| Formula | Space group | Functional | Remark | Formation energy referenced to the P63/m phases of YH3O3 and InH3O3 [meV per atom] |
|---|---|---|---|---|
| InYH6O6 | P-6, #174 | AM05 | doubtful: it includes the strain energy of another functional's geometry | 23.57 |